formula & system & method & remark & segregation energy from the same sort of site in bulk CuAl2 (negative if bound) (most stable site) [eV] \\
\hline
S substituting for Cu at the (211) twin boundary in θ-CuAl2 & 1.36 solute atoms per nm² & DFT (PBEsol) & not checked against measurements; may include another fault beside the boundary & -0.58 \\